IrAsTe (space group Pca2₁), [010] axis strained uniaxially by -2.25% / WC (remark: doubtful) / hole mass (harmonic mean over directions): 0.323 m_e
chalcopyrite cadmium silicon diphosphide, [110] axis strained uniaxially by -1.6% / r²SCAN / hole mass (harmonic mean over directions): 0.303 m_e / energy relative to the unstrained cell: 1.859 meV/atom / uniaxial stress, positive in tension: -1.769 GPa; vs experiment: unstrained CdSiP2 (chalcopyrite, I-42d): hole mass 0.7 m_e
C₆H₄ClN₃ (space group P-1), at a pressure of 1.5 GPa / PBEsol+D3(BJ) (remark: doubtful) / hole mass (harmonic mean over directions): 3.810 m_e
CaK2I4 (space group C2/m), on the lattice of CaTl2I4 / WC / hole mass (harmonic mean over directions): 1.239 m_e
Al₄AgCu₃O₈ (space group R-3m) / GGA-PBEsol (remark: doubtful) / hole mass (harmonic mean over directions): 1.023 m_e
PbMg₆O₈ (space group Fm-3m) / GGA-PBEsol (remark: doubtful) / hole mass (harmonic mean over directions): 1.442 m_e
NaLiZnS2 (space group P3m1), +0.75% biaxial strain in the (0001) plane / r²SCAN / hole mass (harmonic mean over directions): 0.792 m_e / energy relative to the unstrained cell: 0.739 meV/atom / mean in-plane stress, positive in tension: 0.859 GPa
Ga₂Te₂ClBr (space group Cm), lattice parameters set to Al₂Te₂ClBr values / LDA / hole mass (harmonic mean over directions): 0.394 m_e
Ge2S3H2 (space group R-3), +1.5% biaxial strain in the (0001) plane / rev-vdW-DF2 (remark: doubtful: two programs disagree under rev-vdW-DF2) / hole mass (harmonic mean over directions): 6.463 m_e
AlIn₂PAs₂ (space group Pm) / GGA-PBEsol / hole mass (harmonic mean over directions): 0.092 m_e
MnRb₃Cl₅ (space group I4/mcm) / r²SCAN (remark: doubtful) / hole mass (harmonic mean over directions): 3.956 m_e
LiO2Cl (space group Cmcm) / r²SCAN (remark: doubtful) / hole mass (harmonic mean over directions): 4.166 m_e
GaB₄As₃PSb (space group P1) / r²SCAN / hole mass (harmonic mean over directions): 0.219 m_e
SrTlO6Br (space group P312) / r²SCAN (remark: doubtful: two programs disagree under PBEsol) / hole mass (harmonic mean over directions): 6.120 m_e
Pt₂SnZrSe₈ (space group P1) / rev-vdW-DF2 (remark: doubtful: the gap is so narrow that the bands may be inverted) / hole mass (harmonic mean over directions): 0.439 m_e
zinc gallium sulfide (space group P-3m1), lattice parameters set to ZnIn₂S₄ values / rev-vdW-DF2 (remark: doubtful: the gap is so narrow that the bands may be inverted) / hole mass (harmonic mean over directions): 0.456 m_e
VKCl₆ (space group F-43m) / r²SCAN (remark: doubtful) / hole mass (harmonic mean over directions): 1.607 m_e
AlPSSe3 (space group P1) / HISS+SOC (remark: doubtful) / hole mass (harmonic mean over directions): 1.023 m_e
FeRuP₄ (space group P2/m) / r²SCAN (remark: doubtful) / hole mass (harmonic mean over directions): 0.640 m_e
C₆H₆N₄O₂ (space group P-1), (100) plane strained biaxially by -2% / HISS (remark: doubtful) / hole mass (harmonic mean over directions): 4.574 m_e
Sn₂Zr₂S₇Se (space group Cm) / r²SCAN / hole mass (harmonic mean over directions): 0.726 m_e
AuSrS₂ (space group C2/m) / r²SCAN (remark: doubtful) / hole mass (harmonic mean over directions): 0.839 m_e
GaInF₆ (space group R-3) / MN15-L / hole mass (harmonic mean over directions): 2.956 m_e
VScMg₂O₆ (space group R3) / TM (remark: doubtful) / hole mass (harmonic mean over directions): 3.344 m_e